Calculated properties

LiPt2Zn (I4/mmm) by r²SCAN+rVV10 -> shear modulus 54 GPa, Young's modulus 146 GPa
Pd6In2B (P-3m1) by r²SCAN -> theoretical band gap 0.0 eV
AsCa (P-62m) by r²SCAN+rVV10 -> density 3.67 g/cm³, energy above competing phases -35 meV/atom, cohesive energy 3.93 eV/atom
Li2MnSiO4 (lithium manganese orthosilicate) (Pc) by PBE -> largest atomic moment 3.90 μB, magnetisation 0.00 T, lead of parallel spins over the best other order -11 meV per magnetic atom
MgS2Zn (P41212) by PBE -> net moment 0.0 μB per atom
AuCa3N (Pm-3m) by r²SCAN+rVV10 -> theoretical band gap 0.0 eV
TmPdGa2 (Cmcm) by PBE -> energy of formation -0.8 eV per atom
AgB2LiO4 (P-1) by r²SCAN+rVV10 -> volume 10 Å³ per atom
CsMgH3 (R-3m) by r²SCAN -> density 3.20 g/cm³, energy above competing phases -1 meV/atom, cohesive energy 2.21 eV/atom
BaCdH4 (I41/a) by r²SCAN -> net moment 0.0 μB per atom
Rb2MnCrF6 (P4/mmm) by r²SCAN+U -> net moment 0.0 μB per atom
GeLaPt (Pnma) by r²SCAN -> net moment 0.0 μB per atom
Cs2PdSb2 (Cmcm) by r²SCAN -> net moment 0.0 μB per atom
KAgF4 (potassium tetrafluoroargentate(III)) (I4/mcm) by DD-r²SCANH with spin-orbit coupling -> theoretical band gap 6.8 eV
F9Mn2Rb3 (C2) by r²SCAN+U+rVV10 -> theoretical band gap 1.1 eV
Br5Cs2SrTl (P21) by r²SCAN -> volume 44 Å³ per atom
BIrPt8 (P-31m) by PBE -> energy of formation 0.0 eV per atom
AgFe3Se5 (P1) by HSE06 -> theoretical band gap 1.5 eV
BaF4Hg (I4/mcm) by HSE06 -> theoretical least direct gap 4.33 eV
UNiSi (Pnma) by r²SCAN -> largest atomic moment 0.45 μB, magnetisation 0.00 T, size of the spin polarisation at Fermi level 0.0 %, lead of parallel spins over the best other order -14 meV per magnetic atom
B6Gd2Nb (P6/mmm) by PBE -> largest atomic moment 6.91 μB, magnetisation 0.00 T, size of the spin polarisation at Fermi level 0.0 %, lead of parallel spins over the best other order -7 meV per magnetic atom
GeTe2Ti6 (P-62m) by PBEsol -> volume 17 Å³ per atom
Fr4S5Sn2 (Cm) by r²SCAN -> energy of formation -1.1 eV per atom
Na2FeScO4 (P2/m) by r²SCAN -> net moment 0.0 μB per atom